PBEsol ΔSCF on r²SCAN+rVV10 geometries gives a C atom (bonded to 2 O and C) of intact adsorbed acetic acid on amorphous HfO<sub>2</sub> with a surface fluorine density of 6.7 nm⁻² (at a coverage of 0.84/nm²) (remark: its lab check passed, but had no case like this; one small patch, and a learned potential made the glass; the surface is metastable, as it has a lower form; at best metastable, as a reacted form is lower; a bond of the surface opens; less sure, as electrons probably drifted into a level that the hole pulls down) a core-level C 1s binding energy (from the vacuum level of the adsorbate-free surface, calibrated to one measured line) of 295.05 eV.

PBEsol ΔSCF on r²SCAN+rVV10 geometries gives a C atom (in C2H6N; bonded to 3 H and N; one of 2 alike) of reacted Sn(NMe2)4 (split into C6H18N3Sn (on Ni and Si) and C2H6N (on Si)) on clean (010)-oriented NiSi surface (Pnma convention, b shorter than a and c) (at a coverage of 0.44/nm²) (remark: its lab check passed, but had no case like this; the thin slab distorts; the surface is metastable, as it has a lower form; other products may be lower) a core-level C 1s binding energy (from the Fermi level, calibrated to one measured line) of 285.29 eV.

HSE06 ΔSCF on r²SCAN+rVV10 geometries predicts that a C atom (in a molecule with no bond to the surface; bonded to 3 H and C; C-C 1.54 Å; one of 5 alike) of intact adsorbed 2,2,6,6-tetramethyl-3,5-heptanedione (enol) on α-cristobalite SiO<sub>2</sub> (101) with a trimethylsiloxy grafting density of 2.4 nm⁻² and a surface OH density of 2.4 nm⁻² (at a coverage of 0.61/nm²) (remark: its lab check passed, but had no case like this; one of several forms of this termination) has a core-level C 1s binding energy (from the vacuum level of the adsorbate-free surface, calibrated to one measured line) of 290.20 eV.

RPBE ΔSCF on r²SCAN+rVV10 geometries gives a C atom (bonded to O and 2 C, and to 2 Ta of the surface) of intact adsorbed acetylacetone (enol) on clean Ta(110) (at a coverage of 0.81/nm²) (remark: its lab check passed, but had no case like this) a core-level C 1s binding energy (from the Fermi level, calibrated to one measured line) of 285.76 eV.

r²SCAN ΔSCF on r²SCAN+rVV10 geometries predicts that a C atom (in C12H29N3Ta; bonded to N and 3 C) of the adsorbed product of the step O-H* + Ta(NtBu)(NEt2)3 → O-Ta(NtBu)(NEt2)2* + HNEt2 on hydroxylated α-Al2O3(0001), with 15.3 bridging OH per nm² (coverage 0.73 per nm²) (remark: its lab check passed, but had no case like this; the product may have lower forms) has a core-level C 1s binding energy (from the vacuum level of the adsorbate-free surface, calibrated to one measured line) of 289.75 eV.

PBEsol ΔSCF on r²SCAN+rVV10 geometries gives a C atom (in C9H17N2Zr; bonded to 3 H and N; one of 4 alike) of the adsorbed product of the step ZrCp(NMe2)3 → Zr(C5H5)(NMe2)2* + NMe2* on clean TiN(100) surface (at a coverage of 0.86/nm²) (remark: its lab check passed, but had no case like this; the program warned about the relaxation's electronic state; the product may have lower forms; the hole is probably overscreened in this small cell) a core-level C 1s binding energy (from the Fermi level, calibrated to one measured line) of 286.27 eV.

r²SCAN ΔSCF on r²SCAN+rVV10 geometries predicts that a C atom (in C8H20N2Si; bonded to H, N and C, and to 3 Mo of the surface) of reacted SiH2(NEt2)2 (split into C8H21N2Si (on Mo) and H (on Mo)) on clean Mo(110) (at a coverage of 0.65/nm²) (remark: its lab check passed, but had no case like this; other products may be lower) has a core-level C 1s binding energy (from the Fermi level, calibrated to one measured line) of 285.22 eV.

HSE06 ΔSCF on r²SCAN+rVV10 geometries gives a C atom (bonded to 3 H and C; one of 2 alike) of intact adsorbed AlMe2(OiPr) on β-Si<sub>3</sub>N<sub>4</sub>(0001) (6.0 OH/nm², 6.0 NH/nm²) (at a coverage of 0.67/nm²) (remark: its lab check passed, but had no case like this; the surface is metastable, as it has a lower form) a core-level C 1s binding energy (from the vacuum level of the adsorbate-free surface, calibrated to one measured line) of 289.98 eV.

PBEsol ΔSCF on r²SCAN+rVV10 geometries gives a C atom (in C12H10Co2O6; bonded to O, C and 2 Co) of reacted dicobalt hexacarbonyl tert-butylacetylene (rearranged) on bare AlN(10-10) (coverage 0.59 per nm²) (remark: its lab check passed, but had no case like this; other products may be lower; less sure, as electrons probably drifted into a level that the hole pulls down) a core-level C 1s binding energy (from the vacuum level of the adsorbate-free surface, calibrated to one measured line) of 291.23 eV.

RPBE ΔSCF on r²SCAN+rVV10 geometries gives a C atom (in C5H5Mg; bonded to H, 2 C and Mg; one of 5 alike) of reacted MgCp2 (split into C5H5Mg (on Cu) and C5H5 (on Cu)) on clean Cu(100) (at a coverage of 0.99/nm²) (remark: its lab check passed, but had no case like this; other products may be lower; a charge-transfer final state, so the main line may lie higher) a core-level C 1s binding energy (from the Fermi level, calibrated to one measured line) of 284.47 eV.

r²SCAN ΔSCF on r²SCAN+rVV10 geometries gives a surface C atom (bonded to H and 3 C; 0.1 Å above the adsorbate-free surface's top heavy atom) beside reacted acetylacetone (enol) (split into C5H7O2 (on C) and H (on C)) on bare diamond(100), with symmetric dimers (2×1) (coverage 0.99 per nm²) (remark: other products may be lower) a core-level C 1s binding energy (from the vacuum level of the adsorbate-free surface, calibrated to one measured line) of 290.18 eV, a core-level C 1s binding-energy shift (relative to the substrate's own line) of -0.78 eV, an initial-state part of the C 1s shift (relative to the substrate's own line) of -0.97 eV and a final-state (screening) part of the C 1s shift (relative to the substrate's own line) of 0.19 eV.

r²SCAN ΔSCF on r²SCAN+rVV10 geometries predicts that a C atom (bonded to H, O and C, and to O of the surface) of intact adsorbed butanal on hydroxylated monoclinic ZrO2(-111), with 4.5 bridging OH per nm² (coverage 0.75 per nm²) (remark: its lab check passed, but had no case like this; a bond of the surface opens) has a core-level C 1s binding energy (from the vacuum level of the adsorbate-free surface, calibrated to one measured line) of 292.32 eV.

r²SCAN ΔSCF predicts that an added C atom (bonded to 1 Si at 1.84 Å and 3 Mo at 2.09 to 2.20 Å; 1.4 Å outside the electrode's outer plane) at C on O's site (1.4 Å outside the electrode's outer plane) in a stack of a-SiO<sub>2</sub> between two Mo(110) contacts (1.8 extra O/nm²) (remark: atoms' shifts narrowly missed their lab check; one small model of the interface; the stack has a lower, rebuilt form; the oxide's binding energies are probably too high) has a core-level C 1s binding energy (from the Fermi level, calibrated to one measured line) of 282.31 eV.

r²SCAN ΔSCF on r²SCAN+rVV10 geometries gives a C atom (in C13H17HfO; bonded to H, 2 C and Hf; one of 8 alike) of reacted Hf(MeCp)2Me(OMe) (split into C13H17HfO (on O) and CH3 (on Ru)) on 0.25 ML O(hcp)/Ru(0001)-(2×2) (at a coverage of 0.57/nm²) (remark: its lab check passed, but had no case like this; other products may be lower; a charge-transfer final state, so the main line may lie higher) a core-level C 1s binding energy (from the Fermi level, calibrated to one measured line) of 284.60 eV.

HSE06 ΔSCF on r²SCAN+rVV10 geometries predicts that a C atom (in C4H10Ga; bonded to 2 H, C and Ga; C-C 1.53 Å, C-Ga 1.99 Å) of the adsorbed product of the step O-H* + GaEt3 → O-GaEt2* + C2H6 on (010) β-Ga<sub>2</sub>O<sub>3</sub> hydroxylated to 5.8 bridging and 5.8 terminal OH/nm² (at a coverage of 0.73/nm²) (remark: its lab check passed, but had no case like this; the product may have lower forms) has a core-level C 1s binding energy (from the vacuum level of the adsorbate-free surface, calibrated to one measured line) of 289.08 eV.

RPBE ΔSCF on r²SCAN+rVV10 geometries gives a C atom (in C12H9Co2O6; bonded to 4 C) of reacted dicobalt hexacarbonyl tert-butylacetylene (split into C12H9Co2O6 (on Pt) and H (on Pt)) on clean Pt(111) (at a coverage of 0.94/nm²) (remark: its lab check passed, but had no case like this; other products may be lower) a core-level C 1s binding energy (from the Fermi level, calibrated to one measured line) of 284.36 eV.